compound & symmetry & case & functional & remark & result \\
\hline
wurtzite GaN & #186 & Li–Li complex (Li_Ga–Li_i), charge-state-specific ground-state geometry & HSE06 & not checked against measurements & charge-state +1 relaxation volume, Fermi level pinned to the valence band edge 7.3 Å^3; defect relaxation volume in charge state +1 at E_F = E_CBM 13.4 Å^3; dΔE_f/dε for (001) in-plane biaxial strain (positive in tension), q = +1, ε_F = 0 at the VBM -185 meV/%; lowest slope of formation energy vs. tensile strain among defect orientations, uniaxial stress along [100], charge +1, Fermi level at the valence band maximum -67 meV/%; upper limit over orientations of the formation energy vs. tensile strain slope, uniaxial stress along [100], charge +1, Fermi energy at the valence band edge -61 meV/% \\
α-Al2O3 & R-3c & C on O's site next to interstitial Cu, in its lowest form at each charge & DD-r2SCAN & not checked against measurements & charge-state -1 relaxation volume, Fermi level pinned to the valence band edge 17.8 Å^3; defect relaxation volume in charge state -1 at E_F = E_CBM 9.7 Å^3; dΔE_f/dε for (001) in-plane biaxial strain (positive in tension), q = -1, ε_F = 0 at the VBM -466 meV/%; lowest slope of formation energy vs. tensile strain among defect orientations, uniaxial stress along [100], charge -1, Fermi level at the valence band maximum -183 meV/%; upper limit over orientations of the formation energy vs. tensile strain slope, uniaxial stress along [100], charge -1, Fermi energy at the valence band edge -152 meV/% \\
4H-SiC & P63mc & Be on Si's site next to Ga on Si's site, in its lowest form at each charge & HSEsol & the spin is unsure; not checked against measurements & charge-state -1 relaxation volume, Fermi level pinned to the valence band edge 3.2 Å^3; defect relaxation volume in charge state -1 at E_F = E_CBM 2.8 Å^3; dΔE_f/dε for (001) in-plane biaxial strain (positive in tension), q = -1, ε_F = 0 at the VBM 15 meV/%; lowest slope of formation energy vs. tensile strain among defect orientations, uniaxial stress along [100], charge -1, Fermi level at the valence band maximum -55 meV/%; upper limit over orientations of the formation energy vs. tensile strain slope, uniaxial stress along [100], charge -1, Fermi energy at the valence band edge 106 meV/% \\
diamond cubic Si & Fd-3m & Bi on Si's site next to N on Si's site, in its lowest form at each charge & r2SCAN & - & V_rel (q = 0) -8.2 Å^3; dE_f/dε for biaxial strain in the (001) plane, tension positive, q = 0 63 meV/%; strain derivative of the defect formation energy for uniaxial stress along [110] (tensile strain positive), charge state 0, minimum over defect orientations -44 meV/%; strain derivative of the defect formation energy for uniaxial stress along [110] (tensile strain positive), charge state 0, maximum over defect orientations 103 meV/% \\